DFT results

compound, space group, case, theory, remark, result
In8 S3 Se3 Te2, Pm, "Ge_In center (site 3 of 8), site fraction 1/16", r2SCAN+D3(BJ), "doubtful: the moment doesn't fit the electron count, so bands are partly filled on this k-mesh", total spin magnetic moment of the cell 0.556 μB; maximum atom-resolved spin moment 0.082 μB
Rb2ScAgF6, I4/mmm, "O substituting for F, 1 in 18", PBEsol, "doubtful: the moment doesn't fit the electron count, so bands are partly filled on this k-mesh", total spin magnetic moment of the cell 0.845 μB; maximum atom-resolved spin moment 0.372 μB
ZnTe, F-43m, "Ti substituting for Zn, 1 in 16", r²SCAN, -, total spin magnetic moment of the cell 2 μB; maximum atom-resolved spin moment 1.631 μB
Hf1 O6 Sr4, R-3c, "neutral V_Sr center (8-fold site), 44-site supercell", AM05, -, total spin magnetic moment of the cell 2 μB; maximum atom-resolved spin moment 0.313 μB
Na2Te2O7, Imma, "N substituting for O (3-fold site), 1 in 28", TASK, -, total spin magnetic moment of the cell 1.002 μB; maximum atom-resolved spin moment 0.643 μB
F8 Mg1 Sb2, -, "neutral V_Sb center in a sheet, 33-site supercell", PBEsol, -, total spin magnetic moment of the cell 1 μB; maximum atom-resolved spin moment 0.387 μB
Ge3 Si2 Sn1, P63mc, "neutral V_Ge center (next to 4 Si), 36-site supercell", PBEsol, doubtful, total spin magnetic moment of the cell 0.250 μB; maximum atom-resolved spin moment 0.041 μB
silver(I) carbonate, P-6, "In_C center (site 3 of 3), site fraction 1/6", LDA, -, total spin magnetic moment of the cell 1.001 μB; maximum atom-resolved spin moment 0.058 μB
hafnium trisulfide, P21/m, "Rh_Hf center, site fraction 1/8", rVV10, -, total spin magnetic moment of the cell 0.989 μB; maximum atom-resolved spin moment 0.134 μB
Cr1 In1 O6 Sr3, R-3c, "Tl_In center, site fraction 1/4", TM, not the ground state, total spin magnetic moment of the cell 12 μB; maximum atom-resolved spin moment 2.724 μB
Sn5Ge4Si3, P3m1, "Mn substituting for Si (next to 3 Ge and 1 Sn), 1 in 9", PBEsol+SOC, "doubtful: the moment doesn't fit the electron count, so bands are partly filled on this k-mesh", total spin magnetic moment of the cell 3.529 μB; maximum atom-resolved spin moment 3.740 μB; largest magnitude of the atomic orbital moment μL 0.003 μB
KTO, C2/m, "Ti_Ta center (5-fold site), doped with 12.5% titanium", PBEsol, -, total spin magnetic moment of the cell 1 μB; maximum atom-resolved spin moment 0.164 μB
N12 P6 Se1 Zn4, I-43m, "neutral V_N center, 46-site supercell", r²SCAN, -, total spin magnetic moment of the cell 1 μB; maximum atom-resolved spin moment 0.123 μB
Co1 O6 Pt1 Sr3, R-3c, "Al_Co center, site fraction 1/4", PBEsol, -, total spin magnetic moment of the cell 8 μB; maximum atom-resolved spin moment 2.334 μB
C40 CrSi2, P6222, "V substituting for Cr, 1 in 9", PBEsol, "doubtful: the moment doesn't fit the electron count, so bands are partly filled on this k-mesh", total spin magnetic moment of the cell 0.500 μB; maximum atom-resolved spin moment 0.104 μB
La2 Mg1 O6 Ti1, C2/m, "F_O center (5-fold site), site fraction 1/18", PBEsol, -, total spin magnetic moment of the cell 1 μB; maximum atom-resolved spin moment 0.213 μB
Hf1 Pt3 S8, C2/m, "Bi_Pt center (site 2 of 2), site fraction 1/9", HLE16, -, total spin magnetic moment of the cell 1 μB; maximum atom-resolved spin moment 0.152 μB
Al3 As4 In4 P3, Cm, "Hg_Al center (site 2 of 3), site fraction 1/9", HSE06, doubtful, total spin magnetic moment of the cell 0.000 μB; maximum atom-resolved spin moment 0.049 μB
Cd3 O7 Zn4, Cm, "neutral V_Zn center (site 3 of 4), 28-site supercell", r²SCAN, -, total spin magnetic moment of the cell 1.988 μB; maximum atom-resolved spin moment 0.433 μB
Ti4AlN3 MAX phase, -, "Cr_Al center, doped with 12.5% chromium", r2SCAN+rVV10, "doubtful: the moment doesn't fit the electron count, so bands are partly filled on this k-mesh", total spin magnetic moment of the cell 3.582 μB; maximum atom-resolved spin moment 3.538 μB
In2 O6 V1 Zn1, P1, "F_O center (site 3 of 6), site fraction 1/18", PBEsol, -, total spin magnetic moment of the cell 3.944 μB; maximum atom-resolved spin moment 1.157 μB
Al4 Ga1 In1 P6, P3m1, "neutral V_P center (site 4 of 6), 48-site supercell", PBEsol, "doubtful: the moment doesn't fit the electron count, so bands are partly filled on this k-mesh", total spin magnetic moment of the cell 0.778 μB; maximum atom-resolved spin moment 0.063 μB
α-PbO2-type SnO2, Pbcn, "Mo substituting for Sn, 1 in 8", r2SCAN+D3(BJ), -, total spin magnetic moment of the cell 2 μB; maximum atom-resolved spin moment 1.225 μB
As1 Ca1 F1 Mg1 O4, C2/c, "Bi_Ca center, site fraction 1/4", LDA, -, total spin magnetic moment of the cell 1 μB; maximum atom-resolved spin moment 0.914 μB